Task: estimate the r2SCAN+D3(BJ) result for monoclinic Sr4GeSeBr2 (P2/m, no. 10).
Answer: calculated minimum direct band gap 0.197 eV

Task: estimate the GW (G₀W₀@PBE) result for cubic thallium hexachlorostannate (Tl2SnCl6) (Fm-3m, no. 225) ((001) in-plane biaxial strain of +1.5%).
Answer: calculated minimum direct band gap 4.267 eV